compound	space group	theory	remark	top zone-centre optical mode [cm^-1]
IrNiCu2	#99	SevenNet-l3i5 (machine-learned potential)	without LO-TO splitting	208